The etch step (*Ge)(*Si)Si(OH)2 + H2O(g) → (*Si)Si(OH)3 + *GeH (H2O breaking the Si-Ge back bond; once the site has reacted with 1 H2O) on H-covered Si₀.₅Ge₀.₅(100) surface (2×1, 1 H on each dimer atom) (at the Si that starts bonded to O at 1.64, O at 1.65, Si at 2.36 and Ge at 2.40 Å, whose 2.40 Å bond breaks, 1.22 nm² cell) was studied in r2SCAN+rVV10 (remark: its k-points omit Γ, so the gap may be too wide; one random arrangement of the alloy), where its calculated HOMO–LUMO gap of the thin slab before the step, including surface states equals 1.71 eV, its calculated thin-slab energy gap at the reaction saddle point, taking surface states into account equals 1.44 eV and its calculated thin-slab band gap including surface states with the products adsorbed equals 1.79 eV. The etch step HCl(g) → Cl (on 3 In) + H (on 1 O) (HCl splitting its H-Cl bond, starting over In and O) on fluorinated bixbyite In2O3(111), with 3.4 bridging F per nm² (1.78 nm² cell) was studied in HSE06-D3(BJ)//r2SCAN+rVV10, where its calculated HOMO–LUMO gap of the thin slab before the step, including surface states equals 2.70 eV, its highest occupied orbital energy of the initial slab on the absolute vacuum scale equals -7.98 eV, its lowest unoccupied orbital energy of the initial slab on the absolute vacuum scale equals -5.27 eV and its calculated thin-slab band gap including surface states with the products adsorbed equals 2.70 eV. Within HSE06-D3(BJ)//r2SCAN+rVV10, the etch step (*O)3SiF + MeOH(g) → (*O)2SiF(OCH3) + *OH (MeOH breaking the Si-O back bond) on amorphous SiO₂ surface bearing 4.1 OH per square nanometer (1.45 nm² slab cell, reaction at the Si with starting bonds of 1.58 Å to F and 1.60, 1.61 and 1.63 Å to O, of which the 1.63 Å one is cleaved) (remark: one patch of a glass that a learned potential made; one site of one small amorphous model; the reference surface relaxed to a lower form; the surface is metastable, as it has a lower form) is found to have a calculated HOMO–LUMO gap of the thin slab before the step, including surface states of 7.35 eV, a highest occupied orbital energy of the initial slab on the absolute vacuum scale of -9.27 eV, a lowest unoccupied orbital energy of the initial slab on the absolute vacuum scale of -1.92 eV, a calculated thin-slab energy gap at the reaction saddle point, taking surface states into account of 7.32 eV and a calculated thin-slab band gap including surface states with the products adsorbed of 7.53 eV. Within r2SCAN+rVV10, the etch step HCl(g) → Cl (on 1 Cu) + H (on 1 O) (HCl splitting its H-Cl bond, starting over Cu and O) on (111) face of Cu₂O with no preadsorbed species (periodic slab with a lateral area of 1.24 nm²) (remark: the surface is metastable, as it has a lower form) is found to have a calculated HOMO–LUMO gap of the thin slab before the step, including surface states of 0.88 eV and a calculated thin-slab band gap including surface states with the products adsorbed of 0.84 eV.